## Hg3Se2Te (010) (Cc, #9), 6.7 Å thick film
r2SCAN results
mean distance to the nearest neighbour: 2.656 Å
distance between the film's outermost nuclei: 5.084 Å
shortest distance between two atoms: 2.618 Å

## Zn4HgS2Te3 (010) (Cm, #8), 6.2 Å thick film
HSE06 results
mean distance to the nearest neighbour: 2.425 Å
distance between the film's outermost nuclei: 4.944 Å
shortest distance between two atoms: 2.278 Å

## Pd2Mg5Sr (010) (Immm, #71), 8.2 Å thick film
r2SCAN results
mean distance to the nearest neighbour: 2.751 Å
distance between the film's outermost nuclei: 6.987 Å
shortest distance between two atoms: 2.596 Å

## Al2IrLa (001) (Cmcm, #63), 7.3 Å thick film
r2SCAN results
mean distance to the nearest neighbour: 2.585 Å
distance between the film's outermost nuclei: 6.078 Å
shortest distance between two atoms: 2.460 Å

## barium disilicide (BaSi2) (P6/mmm, #191), (10-11) slab, 14.5 Å thick film
r2SCAN results
mean distance to the nearest neighbour: 2.705 Å
distance between the film's outermost nuclei: 12.59 Å
shortest distance between two atoms: 2.365 Å

## In2Ga2N3As (Cm), (010) surface, 6.8 Å film
PBEsol results
mean distance to the nearest neighbour: 2.016 Å
distance between the film's outermost nuclei: 6.655 Å
shortest distance between two atoms: 1.863 Å

## AlZn2Pd5 (100) (I4/mmm, #139), 8.0 Å thick film
r2SCAN results
mean distance to the nearest neighbour: 2.573 Å
distance between the film's outermost nuclei: 6.284 Å
shortest distance between two atoms: 2.515 Å

## Rh5Ge2Si (100) (Pbam, #55), 8.1 Å thick film
r2SCAN results
mean distance to the nearest neighbour: 2.424 Å
distance between the film's outermost nuclei: 6.887 Å
shortest distance between two atoms: 2.379 Å

## NiFe2Te2 (Ibam, #72), 2D form, thickness 1 layer
r2SCAN+D3(BJ) results
mean distance to the nearest neighbour: 2.483 Å
height between the outermost atoms: 3.811 Å
lattice constant a: 4.694 Å
lattice constant b: 6.121 Å

## SnCdTlKTe4 (010) (I222, #23), 12.6 Å thick film
HSE06 results
mean distance to the nearest neighbour: 2.977 Å
distance between the film's outermost nuclei: 11.66 Å
shortest distance between two atoms: 2.748 Å

## InCuAu3, (100) thin film, around 8 Å in thickness, indices relative to the ordered structure's axes, outermost In exchanged for Ag
PBEsol results
mean distance to the nearest neighbour: 2.621 Å
height between the outermost atoms: 6.317 Å
distance from a replaced site to the nearest atom of the rest of the film: 2.647 Å

## ZrPdIn2 (Cmcm), (001) surface, 6.9 Å film
r2SCAN results
mean distance to the nearest neighbour: 2.772 Å
distance between the film's outermost nuclei: 6.248 Å
shortest distance between two atoms: 2.688 Å